{"formula": "NiSb(10-11) [P63/mmc]/SrZn2As2(0001) [P-3m1] junction", "xc": "r2SCAN+rVV10", "remark": "this method failed a lab check: work of separation", "work of separation per unit area [J/m²]": 1.56}
{"formula": "AlN(000-1)–Fe2CuGe2 interface", "xc": "r2SCAN with HSE06 band edges", "remark": "this method failed its lab check", "electron injection barrier [eV]": 2.79, "hole injection barrier [eV]": 2.82}
{"formula": "PbS(111) [Fm-3m] on a Cu3AsS4(010) [Pmn21] substrate", "xc": "r2SCAN+rVV10 with HSE06 band edges", "Ev(PbS) - Ev(Cu3AsS4) [eV]": 0.90}
{"formula": "vertical WTeSe/PtSe2 heterostructure of monolayers", "xc": "r2SCAN+rVV10 with HSE06 band edges", "remark": "this method failed a lab check: barrier for holes", "Ev(PtSe2) - Ev(WTeSe) [eV]": -0.412}
{"formula": "MoO2(101) [P42/mnm] deposited on CaI2(0001) [P-3m1]", "xc": "r2SCAN+rVV10 with HSE06 band edges", "remark": "this method failed a lab check: a barrier's change between two metals on one substrate", "electron injection barrier [eV]": 0.70, "hole injection barrier [eV]": 3.58}
{"formula": "Ag3Sn(001) [Pmmn]/BaSiF6(11-20) [R-3m] junction", "xc": "r2SCAN+rVV10", "shortest film–substrate distance [Å]": 2.55, "interfacial dipole [eV]": 0.10}
{"formula": "Ge(111)–RhO2 interface", "xc": "r2SCAN", "interfacial energy [J/m²]": -2.23}
{"formula": "LiYF4(101)–Ti(0001) interface", "xc": "r2SCAN+rVV10", "interlayer distance at the interface [Å]": 1.47}
{"formula": "TaPd3 on Si(111)", "xc": "r2SCAN with HSE06 band edges", "remark": "this method failed its lab check", "electron injection barrier [eV]": 0.59, "hole injection barrier [eV]": 0.52}
{"formula": "RuGa on GaN(000-1)", "xc": "r2SCAN", "interfacial energy [J/m²]": 1.80}
{"formula": "3C-SiC(110)–Nb3Au interface", "xc": "r2SCAN", "interfacial energy [J/m²]": 1.63}
{"formula": "Si(111)–Hf2Si interface, with Sb segregation", "xc": "r2SCAN", "interfacial energy [J/m²]": 1.02}
{"formula": "I-42d ZnSnAs2(110) on P-4m2 InGaAs2(112) [zincblende (110)], fit 2", "xc": "r2SCAN+rVV10", "remark": "not checked against measurements", "Ev(ZnSnAs2) - Ev(InGaAs2) [eV]": 0.03, "Ec(ZnSnAs2) - Ec(InGaAs2) [eV]": 0.07}
{"formula": "B in place of Ga or In at the interface of In0.25Ga0.75N on GaN(0001)", "case": "2.85×10¹⁴ per cm²", "xc": "r2SCAN", "substitutional impurity energy on the gallium site in the bulk region of GaN, referenced to the principal interface site [eV]": 0.66, "relative energy for Ga-site substitution in the 5th GaN atomic layer (main interface site taken as zero) [eV]": 0.64, "solute energy measured from the principal interface site (substitutional for Ga, third GaN atomic plane) [eV]": 0.65, "energy with respect to the main interfacial site when replacing gallium in the first atomic layer of GaN [eV]": 0.55, "energy at the Ga site in the second atomic layer of In0.25Ga0.75N relative to the main interface site [eV]": 0.00, "substitutional impurity energy on the gallium site in the bulk region of In0.25Ga0.75N, referenced to the principal interface site [eV]": 0.07}
{"formula": "Fm-3m BaF2(111) on Fm-3m Mg2Si(111)", "xc": "r2SCAN+rVV10", "work of separation per unit area [J/m²]": 1.18, "shortest film–substrate distance [Å]": 1.97, "interfacial dipole [eV]": -1.77}
{"formula": "In0.25Ga0.75As/GaAs(001) heterojunction with an interfacial O_As defect", "case": "1.56×10¹⁴ atoms/cm²", "xc": "r2SCAN", "segregation energy E_seg from the GaAs interior [eV]": -0.32, "segregation energy E_seg from the In0.25Ga0.75As interior [eV]": 0.05, "E(dopant in In0.25Ga0.75As) − E(dopant in GaAs) [eV]": -0.36}
{"formula": "SiGe(001)–Nb3Au2 interface", "xc": "r2SCAN with HSE06 band edges", "remark": "this method failed its lab check", "electron injection barrier [eV]": 0.50, "hole injection barrier [eV]": 0.53}
{"formula": "diamond-type C(111)–Sr(001) interface", "xc": "r2SCAN+rVV10 with HSE06 band edges", "electron injection barrier [eV]": 3.58}
{"formula": "Ni3P(100) [I-4] deposited on RuAs2(101) [Pnnm]", "xc": "r2SCAN+rVV10 with HSE06 band edges", "remark": "this method failed a lab check: a barrier's change between two metals on one substrate", "electron injection barrier [eV]": 0.26, "hole injection barrier [eV]": 0.74}
{"formula": "Pt2Si(112) [I4/mmm]/NbGe2(10-10) [P6222] junction", "xc": "r2SCAN+rVV10", "work of separation per unit area [J/m²]": 2.83, "shortest film–substrate distance [Å]": 2.43, "contact potential difference Φ(Pt2Si) − Φ(NbGe2) [eV]": 1.55}
{"formula": "Ir(001) on ReB2(10−10) (rhenium diboride structure)", "xc": "r2SCAN+rVV10", "interface separation energy [J/m²]": 5.83, "interfacial work of adhesion (bounded above by 2γ of the metal) [J/m²]": 5.83, "contact angle (CA) [°]": 50, "interlayer distance at the interface [Å]": 1.88}
{"formula": "YPd3(110) [Pm-3m]/BaTiO3(11-20) [R3m] junction", "xc": "r2SCAN+rVV10", "shortest film–substrate distance [Å]": 2.31, "interfacial dipole [eV]": -0.28}
{"formula": "Pm-3m LaSn3(100) on I-42m Zr3GeO8(001)", "xc": "r2SCAN+rVV10", "shortest film–substrate distance [Å]": 2.44, "interfacial dipole [eV]": -0.85}
{"formula": "In0.375Al0.4375Ga0.1875P/GaAs0.875P0.125 on GaP(001)", "xc": "HSE06 with spin–orbit coupling", "Ec(GaAs0.875P0.125) - Ec(In0.375Al0.4375Ga0.1875P) [eV]": 0.332, "Ev(In0.375Al0.4375Ga0.1875P) - Ev(GaAs0.875P0.125) [eV]": -0.727, "calculated Eg(In0.375Al0.4375Ga0.1875P) [eV]": 1.958, "calculated Eg(GaAs0.875P0.125) [eV]": 1.563}